Simulation summary

WC run on Mo₃N (No. 187) finished: average DOS within approximately ±0.2 eV of the Fermi level = 1.171 states/eV per atom, average Fermi velocity = 2.820 10⁵ m/s